compound, space group, case, theory, result
monoclinic NbVO5, P21/m, -, r²SCAN+D3(BJ)-ATM, ΔH_f -2.6 eV/atom
tetragonal YAuZnAl2, I4mm, in the YCuZnAl2 lattice, r2SCAN, nearest-neighbor distance averaged over all atoms 2.587 Å; average distance from the Au site to its 5 nearest neighbors 2.487 Å
Bi2O2Se, I4/mmm, +3% shear strain between [001] and [110], AM05, strain energy per atom 0.927 meV/atom; shear component of the stress tensor 0.566 GPa
tetragonal InSn3, I4/mmm, -, HSE06, average volume per atom 27 Å^3/atom